crystal & symmetry & system & functional & remark & result \\
\hline
the aqueous equilibrium [Hf(OH)2(H2O)6]²⁺ + C6H5NO2 ⇌ [Hf(C6H4NO2)(OH)(H2O)5]²⁺ + 2 H2O & - & ligand, in any protonation state: picolinate & PBE0-D3(BJ)/SMD//B3LYP-D4 with 12 explicit outer waters & not checked against measurements, and ωB97M-V/SMD's mean absolute error on binding constants is 2.5 log units & base-10 logarithm of the equilibrium constant at 25 °C 7.7 \\
amorphous InGaZnO_x (In/Ga/Zn molar ratio 1/1/4) & - & O atom (bonded to 4 Zn at 1.88 to 2.02 Å), quenched structure 6, no defects & r²SCAN & such values missed their lab check; a learned potential made the glass & C_Q(¹⁷O) 2.60 MHz; electric field gradient asymmetry parameter 0.65 \\
surface reaction Al(N(CH3)2)3(ads) + RuF5(ads) → Al(N(CH3)2)3F(ads) + RuF4(ads) on Al/Ru-terminated RuAl(110) & - & - & r2SCAN+rVV10//rev-vdW-DF2 & the same calculation in rev-vdW-DF2 missed its lab check; the energy of spin polarization is rev-vdW-DF2's; the barrier may be far too high, as the top wasn't joined to the reactant; no saddle, as the path falls straight to the products; the slab's lower magnetic state isn't used; further bonds break past the saddle & energy of the highest point on the proposed path relative to the reactants adsorbed separately 0.35 eV \\
wurtzite aluminium nitride & - & vacancy–B complex (V_N–B_Al), charge 0, spin 1/2, about Cs symmetry, nucleus: Al with 4 N at 1.88 to 1.91 Å, 2.87 Å from the atom with the most spin, mean of 2 alike, the lower in isotropic coupling's size of 2 such & PBEsol on HSE06 geometries & the isotropic part lacks core polarization & isotropic hyperfine parameter a for ²⁷Al 14.4 MHz; ²⁷Al dipolar hyperfine coupling b (A_∥ = a_iso + 2b) 1.84 MHz \\
ruthenium oxide & P4_2/mnm & carbon trapped by the ruthenium vacancy, C in 3-fold O coordination & r²SCAN & run without spin, though r2SCAN would give the crystal moments & lowest of the three local vibrational mode energies of C (host atoms fixed) 85 meV; second-lowest of the three local vibrational mode energies of C (host atoms fixed) 145 meV; vibrational quantum hν of C in a rigid host (stiffest of three modes) 146 meV \\
a free-standing (100) film of 6 cation layers cut from antipolar orthorhombic (Pbca) Hf0.5Zr0.5O2 & - & indexed on a 10.0 × 5.2 × 5.1 Å cell, Hf and Zr in alternate planes, with 2 HF taken up on each face per 27 Å² cell & one-shot HSE06 on r2SCAN+rVV10 orbitals and geometries & not checked against measurements; sensitive to the arrangement of H; the k-mesh can miss a band edge & electron affinity E_vac − E_C (bulk E_C, avg. of both faces) 3.10 eV \\
polar orthorhombic (Pca21) Hf0.5Zr0.5O2 with La on 6.25% of the cation sites and Cl on 3.12% of the anion sites & - & zero external stress, single Hf15Zr15La2O62Cl2 SQS cell, concerted ferroelectric switching by O migration across the cation layers via Pbcm & r2SCAN+rVV10 & - & volume per cation at the transition state 34.32 Å3; computed band gap E_g (at the transition state) 4.12 eV \\
second transition state in the aqueous cleavage of the Si-H bond of Si(OH)3-H by HF2⁻ with NH4⁺ & - & 3 further explicit waters, etchant at 1 mol/L, its parts already together, associative path; at this point: Si-H breaks and H transfer & ωB97M-V/SMD//B3LYP-D4 & - & Wiberg bond order (WBO) of the silicon–hydrogen bond to the leaving group 0.31; IAO partial charge of the central Si 1.86 e; IAO atomic charge on the departing H atom -0.28 e \\
reaction Ni(EtCp)2* → Ni(EtCp)* + (EtCp)* on Al/Ni-terminated NiAl(110) precovered with 21.9 Ni per nm² & - & periodic surface cell of 1.64 square nanometres & optB88-vdW//rev-vdW-DF2 & the same calculation in rev-vdW-DF2 missed its lab check on clean surfaces' barriers; the program warned about an electronic state; the path may rise further; only an estimate, as no saddle converged & forward activation barrier from the adsorbed reactant 1.00 eV; E_a,app (from the gas-phase reactant) -1.42 eV \\
the gas-phase insertion WO2Cl2 + GeH2 → WO2(GeH2Cl)Cl & - & - & r2SCAN-D4//ωB97X-D3(BJ) & the same calculation in ωB97M-V missed its lab check on transition metals' reaction enthalpies & heat of reaction ΔH at 298 K -133.8 kJ/mol \\
VSi2 & P6222 & N trapped at a vacancy of V & r2SCAN+rVV10 on rescaled r2SCAN geometries & not checked against measurements & base-10 logarithm of the number of vacancies per host atom needed to bind half of the nitrogen atoms at 100 °C -11.7; base-10 logarithm of the number of vacancies per host atom needed to bind half of the nitrogen atoms at 400 °C -7.0; base-10 logarithm of the number of vacancies per host atom needed to bind half of the nitrogen atoms at 800 °C -4.8 \\
reaction Ni(CO)4* → Ni(CO)3* + CO* on Ni-terminated δ-Ni2Si(100) (axes b < a < c) precovered with 7.6 H per nm² & - & periodic surface cell of 1.05 square nanometres & optB88-vdW//rev-vdW-DF2 & the same calculation in rev-vdW-DF2 missed its lab check on clean surfaces' barriers; the barrier may be too high, as the path starts above the reactants' lowest state; the layer rearranges into a higher form than its reference, and a lower one may exist & E_a,app (from the gas-phase reactant) -1.40 eV \\
clean Si(001)-2×1 with its top two layers of Ge & - & neutral Bi atom on Si's site, 2.36 nm² simulation cell & RPBE//r2SCAN+rVV10 & r2SCAN+rVV10 missed its lab check; may include the trapping of the dopant's carrier; the reference's carrier lies at the surface, so it depends on that one's depth & segregation energy from layer 9 to layer 3 (between dimer rows), negative if favorable -0.64 eV; segregation energy from the ninth to the fourth atomic layer (between the dimer rows), negative if favourable -0.36 eV; E(layer 4, under a dimer row) − E(layer 9) -0.29 eV; segregation energy to the 6th atomic layer from the 9th (negative = energetically favored) -0.17 eV \\
anatase TiO2 & I41/amd & Al on Ti's site next to N on O's site, charge +4, C1 symmetry, local vibrational mode: the 2nd highest of 4, an asymmetric O-N-O stretch & r²SCAN & the structure may be metastable in r2SCAN & kinetic energy distribution (KED) fraction for the N atom in the defect 0.62; mode kinetic energy fraction on O at 1.27 Å from the defect's N 0.24; mode kinetic energy fraction on O at 1.26 Å from the defect's N 0.12; inclination to the c axis of the motion of the nitrogen atom in the defect 88 ° \\
hydroxylated α-Al2O3(0001), with 15.3 bridging OH per nm² & - & reaction O-AlMe(OiPr)* + N2O → O-Al(OMe)(OiPr)* + N2 (oxidant's insertion; following O-H* + AlMe2(OiPr) → O-AlMe(OiPr)* + CH4; the grafted Al is bonded to one O and one OH of the surface), 1.37 nm² cell & r2SCAN+rVV10 & not checked against measurements & reactant E_ad (negative for exothermic adsorption) -0.39 eV; net energy change from isolated reactants to isolated products -3.24 eV; ΔE (separated reactants → adsorbed products, before desorption) -3.45 eV; ΔE_des (gaseous product) 0.21 eV \\
monoclinic HfO2 & P21/c & Ti on Hf's site next to Y on Hf's site, charge -1, atom: Ti with 7 O at 1.82 to 2.47 Å, part of the defect & HSE06 ΔSCF on r2SCAN geometries & such values missed their lab check, which had only other elements & Ti 2p binding energy minus that of titanium substituting for hafnium in charge state 0 -0.28 eV \\
amorphous InGaZnO_x (In/Ga/Zn molar ratio 5/1/6) & - & Zn atom (bonded to 3 O and 1 H; to 4 O without the defect; 1.73 Å from the defect) at an O vacancy holding one H (charge -1; as H on metal; the missing O was bonded to 4 Zn; nearest metals Zn at 1.8 Å, Zn at 1.9 Å, Zn at 2.1 Å, Zn at 2.1 Å and Ga at 3.5 Å) & LAK on r2SCAN geometries & such values missed their lab check; a learned potential made the glass; it may ionize in a larger cell; metals trap two of the electrons, and in HSE06 such forms are almost never as stable as charge +1 & QCC C_Q for Zn-67 -18.3 MHz \\
monoclinic P21/c Hf0.5Zr0.5O2 with 6.25% cation-site Sr doping and 3.12% of O sites vacant for charge compensation & - & epitaxially strained to the (001) plane of the polar phase at 0% biaxial strain, in its own lowest-energy orientation, single Hf15Zr15Sr2O62 SQS & r²SCAN & not checked against measurements & energy referenced to the polar Pca21 film -23.4 meV per formula unit \\
a-SiO2 terminated by OH at an areal density of 4.1 nm⁻² & - & band of the bend of OH bonded to Si (mixed with the motion of the slab's own bonds; Si-O stretch of OH bonded to Si; one mode per cell) at the reacting site before the step O-H* + SiMe3(OEt) → O-SiMe3* + EtOH, slab model with a cell area of 1.5 nm² & GGA-PBEsol & not checked against measurements; one small patch, and a learned potential made the glass; less sure, as it couples to atoms that were held & infrared band strength per cell for out-of-plane polarisation 67 km/mol \\
ligand-exchange pathway from TaHBr4 + BH3 to TaH2Br3 + BH2Br in the gas phase & - & - & ωB97X-D3(BJ) & - & molar reaction entropy Δ_rS at T = 298 K and p = 1 bar 20.5 J/(mol K); ZPE correction to ΔH_rxn 2.5 kJ/mol \\
aqueous Si–Si oxidation with ClO⁻ as the oxidant at the SiHF-Si edge unit of a Si(100) cluster model (ten-atom Si cage, dangling bonds saturated with hydrogen) & - & 3 extra explicit H2O, [etchant] = 1 M, multistep oxidation pathway & r2SCAN-D4/SMD//B3LYP-D4 & this method missed its lab check & ΔG of the reactant complex vs. separated reactants (25 °C) 30.4 kJ/mol; ΔG_TS1 relative to the sum of the isolated reactants (Si–O bond making, T = 25 °C) 39.9 kJ/mol; G(adduct intermediate) − G(separated reactants) at 25 °C -4.9 kJ/mol; Gibbs energy of the second transition state relative to the separated reactants (Si-O forms, Si-Si breaks and O-Cl breaks, 25 °C) -5.5 kJ/mol; G(product complex) − G(separated reactants) at 25 °C -445.4 kJ/mol \\
gas-phase dissociation Y(NH2)(NEtMe)2⁺ (rearranged) → Y(NH2)(NEtMe) + NEtMe⁺ (rearranged) & - & - & ωB97M-V//ωB97X-D3(BJ) & not checked against measurements & ΔE of dissociation at 0 K 2.05 eV \\
oxygen vacancy near the a-HfO2/a-Al2O3 interface & - & at a depth of 4.1 Å in amorphous HfO2 from interface 1, 3-fold coordinated by Hf & HISS & one site in one model; not converged with the cell's size; a lower structure may be missing; the same calculation in HSE06 missed its lab check & disproportionation energy U_eff for 2 D^q → D^(q+1) + D^(q−1), q = +1 0.20 eV \\
am-InGaZnO4 & - & In atom (bonded to 5 O; 3.80 Å from the defect) at interstitial H (charge +1; as a hydroxyl; nearest metals Ga at 2.5 Å, Ga at 2.5 Å, In at 2.8 Å, In at 2.8 Å and Ga at 3.2 Å) & LAK on r2SCAN geometries & such values missed their lab check, which had only other elements; a learned potential made the glass; includes a lasting rearrangement of the glass; the sign means little, as η is near 1 & indium-115 quadrupolar coupling C_Q -128 MHz \\
beta-gallia & - & substitutional Ti on the Ga site, charge 0, spin 1/2, on the Ga site with 6 O at a mean 2.00 Å, about Cs symmetry, nucleus: Ti with 6 O at 1.96 to 2.14 Å, part of the defect and with the most spin & DD-PBE0 on HSE06 geometries & transition-metal guests' couplings missed their lab check; much of the isotropic part may be the PAW potential's error; the orbital term is left out, and may be large & ⁴⁷Ti isotropic hyperfine coupling constant 40.3 MHz \\
Si(100)-(2×1), with one H on each dimer atom & - & band of the antisymmetric deformation of CH3 bonded to C (12 modes per cell) at the reacting site after the step Si-H* + Mo(NtBu)2(NMe2)2 → Si-Mo(NtBu)2(NMe2)* + HNMe2, 1.2 nm² cell & r2SCAN+rVV10 & the product may have lower forms & intensity-weighted average harmonic wavenumber 1478 cm^-1; harmonic wavenumber after deuteration (H → D) 1060 cm^-1 \\
reaction Al(N(CH3)2)3* → Al(N(CH3)2)2* + N(CH3)2* on Al-terminated θ-CuAl2(001) precovered with 15.9 Al per nm² & - & periodic surface cell of 1.83 square nanometres & harmonic transition-state theory on rev-vdW-DF2 & this method missed its lab check on clean surfaces' barriers; an adsorbed state may be short-lived; the surface itself rearranges; may be too fast, as any rise to the separated fragments isn't counted & log10 of the forward rate constant in s⁻¹ at 200 °C 6.9; log10 of the forward rate constant in s⁻¹ at 300 °C 8.0; log10 of the forward rate constant in s⁻¹ at 400 °C 8.8 \\
Hf2Si2O5N2 in non-crystalline form & - & reaction Hf-N + H2 → Hf-H + H-N of one molecule with one Hf-N bond, pre-reaction complex at one representative 2.41 Å Hf–N bond, attacked Hf coordinated by 5 O and 3 N, leaving N by 2 Si and 2 Hf at 90°, 97° and 129° to that bond & r2SCAN+rVV10 & a learned potential made the glass & distance of the departing nitrogen atom from the attacked hafnium atom 2.42 Å; distance between the attacked Hf and the attacking H of the molecule 4.28 Å; H(attacking)–H(transferred) distance 0.75 Å; d(N_leaving–H_transferred) 3.20 Å \\
the gas-phase protolysis Pt(CH3)2(cod) + (CH3)2NNH2 → Pt(CH3N(CH3)NH)(CH3)(cod) + CH4 & - & cod: 1,5-cyclooctadiene & ωB97X-D3(BJ) & - & r(Pt–C) of the reacting bond in the first reactant 2.06 Å; MBO of the reacting Pt–C bond in reactant 1 0.93; Pt partial charge in the first reactant (Hirshfeld scheme) 0.36 e; bond distance d(H–N) (reactant 2, reacting bond) 1.01 Å; Mayer bond order of the reacting H-N bond in the second reactant 0.99 \\
Hf-doped MgZnO2 (Pmc2₁), 6.25% Hf_Mg, 1.3×10²¹ cm⁻³ & - & ordered alloy, neutral dopants in a periodic supercell, undoped r2SCAN lattice parameters, without SOC & TASK on r2SCAN geometries & the same calculation in HSE06 missed its lab check & computed host band gap change from the same number of free electrons alone (jellium countercharge, no dopant atoms) -0.182 eV; absorption-edge blueshift for the pristine host with as many added electrons and a uniform compensating background 1.354 eV; m*_opt (undoped host + jellium, same electron concentration) 0.593 mₑ; unscreened plasma energy ħω_p of the undoped host at the same electron density in jellium 2.48 eV \\
reaction AlH(iPr-amd)* → AlH* + iPr-amd* on Al-terminated Ni2Al3(10-11) & - & iPr-amd: N,N'-diisopropylacetamidinate & harmonic transition-state theory on RPBE//rev-vdW-DF2 & - & log10 of the forward rate constant in s⁻¹ at 200 °C 1.0; log10 of the forward rate constant in s⁻¹ at 300 °C 3.2; log10 of the forward rate constant in s⁻¹ at 400 °C 4.7; log10 k_b (s⁻¹ per site, unit coverages) at 300 °C -3.7 \\
gaseous InH2F & - & name: fluorodihydridoindium & binary-encounter-Bethe (BEB) theory on Hartree-Fock orbitals with an ωB97M-V threshold & this method missed its lab check & peak electron-impact TICS 5.48 Å² \\